formula	case	theory	remark	work function [eV]
TaS2	sheet, two layers, turned 180°, S over Ta	rev-vdW-DF2	-	5.27
VS2	sheet, two layers, turned 180°, S over S	DFT (LDA)	doubtful	6.27
HgGeSe<sub>2</sub>	freestanding sheet, 180°-twisted bilayer, Se-on-Hg stacking	DFT (LDA)	doubtful	5.72
VTe2	sheet, two layers, turned 180°, Te over Te	PW91	-	4.57
PtTe	sheet, two layers, turned 180°, Te over Te	DFT (LDA)	-	4.68
B2S2Te	sheet, two layers, parallel, S over a deeper S	DFT (LDA)	-	3.81
C	sheet, two layers, parallel, C over a hollow	DFT (r2SCAN)	doubtful	4.34
Cd<sub>2</sub>PCl	freestanding sheet	PBE+D3(BJ)	doubtful	4.50
CuAl<sub>2</sub>S<sub>4</sub>	freestanding sheet, parallel-stacked bilayer with S directly above non-interfacial S	PBEsol+D3(BJ)	doubtful	6.65
GeSb<sub>2</sub>Se<sub>4</sub>	freestanding sheet, bilayer, parallel stacking, Se over Se	rev-vdW-DF2	doubtful	4.72
TaSe2	sheet	DFT (LDA)	-	5.64
VPO<sub>3</sub>	freestanding sheet, two monolayers stacked with a 180° twist, oxygen above oxygen	PBE+D3(BJ)	doubtful: the run may have ended in a false, metastable or unconverged electronic or spin state	4.53
NbS2	sheet, two layers, parallel, S over Nb	DFT (LDA)	-	5.63
GeBiSbS<sub>4</sub>	freestanding sheet, bilayer, parallel stacking, S over Ge	rev-vdW-DF2	doubtful	6.27
In<sub>2</sub>Te<sub>3</sub>	freestanding sheet	DFT (LDA)	-	5.50
Pt<sub>3</sub>Se<sub>4</sub>Te<sub>2</sub>	freestanding sheet, bilayer, parallel stacking, Se over Te	DFT (LDA)	doubtful	5.54
CrPI	freestanding sheet, 180°-twisted bilayer, P-on-Cr stacking	rev-vdW-DF2	doubtful	4.60
Al<sub>2</sub>GeI<sub>2</sub>	freestanding sheet, two monolayers stacked with a 180° twist, iodine above iodine	PBE+D3(BJ)	-	4.49
InBiPBr	freestanding sheet, 180°-twisted bilayer, Bi-on-Br stacking	PBE+D3(BJ)	doubtful	4.92
NbSeTe	freestanding sheet, two stacked monolayers, same orientation, selenium over hollow sites	SCAN	doubtful	5.07
GeBi<sub>2</sub>SeTe<sub>3</sub>	freestanding sheet, 180°-twisted bilayer, Te-on-Se stacking	hybrid DFT (HSE06)	doubtful: the step to a band edge, which was taken from another method's bands, may not hold here	4.34
PbGeSe<sub>2</sub>Te	freestanding sheet, 180°-twisted bilayer, Se-on-Te stacking	DFT (LDA)	doubtful	5.95
TiSeTe	freestanding sheet, bilayer, parallel stacking, Se over Te	DFT (LDA)	doubtful	5.01
CoTe<sub>2</sub>	freestanding sheet, two monolayers stacked with a 180° twist, tellurium above tellurium	DFT-PBEsol	-	4.83
GeSc<sub>2</sub>Se<sub>2</sub>Te<sub>2</sub>	freestanding sheet, bilayer, parallel stacking, Se over Te	DFT (LDA)	doubtful	5.25
IrO2	sheet, two layers, turned 180°, O over O	rev-vdW-DF2	-	6.70
CrSe<sub>2</sub>	freestanding sheet	rVV10	-	5.68
TiSe<sub>2</sub>	freestanding sheet, parallel-stacked bilayer with Se directly above non-interfacial Se	r2SCAN+D3(BJ)	-	5.45
AuInSe<sub>2</sub>	freestanding sheet, 180°-twisted bilayer, Au-on-Se stacking	r2SCAN+D3(BJ)	doubtful	4.48
Al<sub>2</sub>PbGeI<sub>2</sub>	freestanding sheet, bilayer, parallel stacking, I over I	DFT (LDA)	doubtful	3.96
ZrTe<sub>2</sub>	freestanding sheet, double layer, interlayer rotation 180°, Te over a subsurface Te site	optB88-vdW	-	5.01
B<sub>2</sub>CTe	freestanding sheet, bilayer, parallel stacking, B over B	rev-vdW-DF2	doubtful	3.19